{"formula": "AuBr2Cl2Tl", "sg": "No. 15", "xc": "HSE06", "calculated bandgap [eV]": 2.38}
{"formula": "AgCrF8Li2", "sg": "No. 65", "xc": "HSE06", "calculated bandgap [eV]": 2.44}
{"formula": "Pr2Se5Zr", "sg": "No. 62", "xc": "HSE06", "remark": "4f levels left out", "calculated bandgap [eV]": 1.38}
{"formula": "Br5ClOsRb2", "sg": "No. 107", "xc": "HSE06", "calculated bandgap [eV]": 1.43}
{"formula": "tungsten(V) chloride", "sg": "No. 12", "xc": "HSE06", "calculated bandgap [eV]": 1.38}
{"formula": "F6Fr2GdNa", "sg": "No. 225", "xc": "HSE06", "calculated bandgap [eV]": 8.31}
{"formula": "InZr4", "sg": "No. 74", "xc": "r2SCAN", "calculated bandgap [eV]": 0.00}
{"formula": "Ag2Cs2Te4V", "sg": "No. 21", "xc": "HSE06", "calculated bandgap [eV]": 0.87}
{"formula": "CoLiMnO4", "sg": "No. 74", "xc": "HSE06", "calculated bandgap [eV]": 3.27}
{"formula": "CmPdBi", "sg": "No. 216", "xc": "HSE06", "calculated bandgap [eV]": 0.00}
{"formula": "AgCuIn2Te4", "sg": "No. 82", "xc": "HSE06", "calculated bandgap [eV]": 0.97}
{"formula": "C4H6CuN6Na2O4", "sg": "No. 13", "xc": "HSE06", "calculated bandgap [eV]": 3.06}
{"formula": "disodium metasilicate", "sg": "No. 36", "xc": "HSE06", "calculated bandgap [eV]": 5.75}
{"formula": "CsCuF6Ga", "sg": "No. 74", "xc": "r2SCAN+U", "calculated bandgap [eV]": 2.94}
{"formula": "Mg3Au3Ga2", "sg": "C2/m", "xc": "r2SCAN", "calculated bandgap [eV]": 0.00}
{"formula": "AuCdCsSe2", "sg": "No. 67", "xc": "HSE06", "calculated bandgap [eV]": 2.74}